Computed values

According to r²SCAN+SOC, Pt substituting for Pd in Sr2Pd in I4/mmm (1 in 9) has a density of states within about 0.4 eV of the Fermi level of 0.588 states/eV per atom.